2H-tungsten ditelluride by DD-RSH-CAM => E_onset (α = 10 μm⁻¹) 1.645 eV, reflectance at 589 nm 41.16 %, n(589 nm) 4.354, extinction coefficient at 589 nm 0.967, n(193 nm) 1.495, extinction coefficient at 193 nm 2.437
POCl3 in Pmn21, no. 31 by rev-vdW-DF2 => E_onset (α = 10 μm⁻¹) 5.277 eV, reflectance at 589 nm 7.499 %, n(589 nm) 1.754, extinction coefficient at 589 nm 0.000, n(193 nm) 2.088, extinction coefficient at 193 nm 0.307
ScB3N4 in P-43m, P-43m order by OFR2 => E_onset (α = 10 μm⁻¹) 3.729 eV, reflectance at 589 nm 20.49 %, n(589 nm) 2.654, extinction coefficient at 589 nm 0.000, n(193 nm) 2.466, extinction coefficient at 193 nm 1.038
beryllium calcium oxide BeCaO2 in I-42d, no. 122, +0.5% (001) biaxial strain by DFT-PBEsol => E_onset (α = 10 μm⁻¹) 5.624 eV, reflectance at 589 nm 10.95 %, n(589 nm) 1.989, extinction coefficient at 589 nm 0.000, n(193 nm) 2.568, extinction coefficient at 193 nm 0.709
calcium cadmium zinc selenide Ca2CdZnSe4 in Pmm2, no. 25 by r2SCAN50 => E_onset (α = 10 μm⁻¹) 5.275 eV, reflectance at 589 nm 10.91 %, n(589 nm) 1.986, extinction coefficient at 589 nm 0.000, n(193 nm) 2.854, extinction coefficient at 193 nm 0.468
alpha-PbO2-type tin dioxide in Pbcn, no. 60, -2.4% uniaxial strain parallel to [001] by DFT-r2SCAN => E_onset (α = 10 μm⁻¹) 4.204 eV, reflectance at 589 nm 12.33 %, n(589 nm) 2.082, extinction coefficient at 589 nm 0.004, n(193 nm) 2.236, extinction coefficient at 193 nm 0.528; vs experiment: unstrained SnO2 (P42/mnm): refractive index 2.1
silver cadmium indium sulfide AgCd2InS4 in Cm, no. 8 by DFT-HSE06 => E_onset (α = 10 μm⁻¹) 3.671 eV, reflectance at 589 nm 17.97 %, n(589 nm) 2.454, extinction coefficient at 589 nm 0.193, n(193 nm) 2.530, extinction coefficient at 193 nm 1.378
LaSeH in P-6m2, no. 187 by SCAN => E_onset (α = 10 μm⁻¹) 3.310 eV, reflectance at 589 nm 23.93 %, n(589 nm) 2.915, extinction coefficient at 589 nm 0.000, n(193 nm) 2.351, extinction coefficient at 193 nm 2.418
Pb4GeS5 in I4, no. 79, -2.4% (001) biaxial strain by DFT-r2SCAN => E_onset (α = 10 μm⁻¹) 1.655 eV, reflectance at 589 nm 44.77 %, n(589 nm) 4.785, extinction coefficient at 589 nm 1.091, n(193 nm) 1.091, extinction coefficient at 193 nm 1.873
Pb2Cd2S3Se in Pmm2, no. 25 by DFT-HSE06 => E_onset (α = 10 μm⁻¹) 2.811 eV, reflectance at 589 nm 22.02 %, n(589 nm) 2.768, extinction coefficient at 589 nm 0.035, n(193 nm) 1.781, extinction coefficient at 193 nm 1.932
ScGeIO6 in P312, no. 149 by DFT-r2SCAN (remark: doubtful: the cell's symmetry or starting geometry may have kept it from a lower structure) => E_onset (α = 10 μm⁻¹) 2.490 eV, extinction coefficient at 193 nm 0.796
P4Se2S3 in C2/c, no. 15 by HSEsol => E_onset (α = 10 μm⁻¹) 2.078 eV, reflectance at 589 nm 32.58 %, n(589 nm) 3.573, n(193 nm) 2.341, extinction coefficient at 193 nm 1.576
gold aluminum gallium selenide Au2AlGaSe4 in I-4, no. 82 by r2SCAN0 => E_onset (α = 10 μm⁻¹) 2.855 eV, reflectance at 589 nm 26.16 %, n(589 nm) 3.045, extinction coefficient at 589 nm 0.363, n(193 nm) 2.300, extinction coefficient at 193 nm 1.551
PbGe2Si5 in Pmm2, no. 25 by DFT-HSE06 => E_onset (α = 10 μm⁻¹) 2.127 eV, reflectance at 589 nm 40.80 %, n(589 nm) 4.492, extinction coefficient at 589 nm 0.439, n(193 nm) 1.096, extinction coefficient at 193 nm 2.914
Cs4Te3Se in Pm, no. 6 by DFT-r2SCAN => E_onset (α = 10 μm⁻¹) 1.934 eV, reflectance at 589 nm 21.46 %, n(589 nm) 2.428, extinction coefficient at 589 nm 0.784, n(193 nm) 1.433, extinction coefficient at 193 nm 1.208
TiZr2S5Se in Cm, no. 8, -0.75% (001) biaxial strain by PBE0 => E_onset (α = 10 μm⁻¹) 2.519 eV, reflectance at 589 nm 30.71 %, n(589 nm) 3.486, extinction coefficient at 589 nm 0.029, n(193 nm) 2.428, extinction coefficient at 193 nm 1.531
HfSn4S4Se6 in P3m1, no. 156 by rMGGAC => E_onset (α = 10 μm⁻¹) 2.453 eV, reflectance at 589 nm 27.88 %, n(589 nm) 3.229, extinction coefficient at 589 nm 0.150, n(193 nm) 2.564, extinction coefficient at 193 nm 2.381
magnesium gallium tin oxide MgGa2SnO6 in R3, no. 146 by DFT-HSE06 => E_onset (α = 10 μm⁻¹) 5.214 eV, reflectance at 589 nm 9.407 %, n(589 nm) 1.885, extinction coefficient at 589 nm 0.000, n(193 nm) 2.132, extinction coefficient at 193 nm 0.304
GaBr2 (gallium dibromide) in C2/m, no. 12, at p = 1.5 GPa by rev-vdW-DF2 => E_onset (α = 10 μm⁻¹) 2.638 eV, reflectance at 589 nm 20.32 %, n(589 nm) 2.641, extinction coefficient at 589 nm 0.042, n(193 nm) 1.923, extinction coefficient at 193 nm 1.277
MoSe2 (molybdenum diselenide) in P-6m2, no. 187, at p = 2 GPa by GW (G₀W₀@PBEsol) => E_onset (α = 10 μm⁻¹) 2.029 eV, reflectance at 589 nm 41.63 %, n(589 nm) 4.556, extinction coefficient at 589 nm 0.593, n(193 nm) 1.573, extinction coefficient at 193 nm 2.428; vs experiment: MoSe2 (2H, P63/mmc) at ambient pressure: refractive index 4.83 (at 750 nm, Kramers-Kronig reflectivity)
KNiO6I in P312, no. 149, +2.4% uniaxial deformation along [0001], cell otherwise fixed by RS-DDH => E_onset (α = 10 μm⁻¹) 3.728 eV, reflectance at 589 nm 12.77 %, n(589 nm) 2.112, extinction coefficient at 589 nm 0.000, n(193 nm) 1.761, extinction coefficient at 193 nm 0.879
BaZrF6 in Fm-3m, -2.25% biaxial strain in the (110) plane, other dimensions held by DFT-r2SCAN => E_onset (α = 10 μm⁻¹) 8.216 eV, reflectance at 589 nm 2.716 %, n(589 nm) 1.395, extinction coefficient at 589 nm 0.000, n(193 nm) 1.530, extinction coefficient at 193 nm 0.000
Al2SbP in I-42d, at 1 GPa by DFT-r2SCAN => E_onset (α = 10 μm⁻¹) 2.672 eV, reflectance at 589 nm 30.43 %, n(589 nm) 3.450, extinction coefficient at 589 nm 0.185, n(193 nm) 1.300, extinction coefficient at 193 nm 2.540
Cs3SF in Pm-3m, no. 221 by DSH (remark: doubtful: the result may have an error that comes from the set-up or the analysis) => E_onset (α = 10 μm⁻¹) 4.417 eV, reflectance at 589 nm 8.695 %, n(589 nm) 1.836, n(193 nm) 1.046, extinction coefficient at 193 nm 0.795